[PBEsol] Pt2CuZn (Fm-3m): density = 15.96 g/cm³, states at Fermi level = 0.17 per eV per atom
[r2SCAN] SrIrPb3 (I4mm): density = 10.45 g/cm³, energy above competing phases = 81 meV/atom, cohesive energy = 3.76 eV/atom, states at Fermi level = 0.32 per eV per atom